r2SCAN+rVV10//rev-vdW-DF2 gives CH<sub>3</sub>OH adsorbed on Ru(10-15) precovered with trimethylenemethane at 2.2 per nm² (1.35 nm² cell, tmm: trimethylenemethane) (remark: the same calculation in rev-vdW-DF2 missed its lab check on clean surfaces; the layer rearranges into a lower form than its reference; the layer has a lower arrangement that the search missed; the search may have missed a lower arrangement of the layer) an adsorption energy (negative if bound) of -0.93 eV and a change in adsorption energy from the clean surface (positive if weaker) of 0.26 eV.